DFT results

PBE0 run on ScIn2GaO6 (#146) (remark: doubtful: it includes the strain energy of another functional's geometry) finished: mixing energy relative to ScIn3O6 and ScGa3O6 in the R3 structure = 18.00 meV/atom